First-principles data

Calculations on BiO6Pb2Ta (space group Amm2) (-0.5% (001) biaxial strain) with PBEsol yield a hole mass (harmonic mean over directions) of 0.599 m_e, an energy relative to the unstrained cell of 0.361 meV/atom and a mean in-plane stress, positive in tension of -0.646 GPa.
With r²SCAN, we obtain for zinc-blende AlP (space group F-43m) (+1.5% shear strain between [110] and [001]) a hole mass (harmonic mean over directions) of 0.366 m_e, an energy relative to the unstrained cell of 0.973 meV/atom and a shear stress of 1.015 GPa.